Calculated properties

GaNbSi(131) surface (No. 63) | r²SCAN | work function φ 4.36 eV
In2BiSe (P-3m1), (11-23) surface | r2SCAN+rVV10 | work function φ 4.83 eV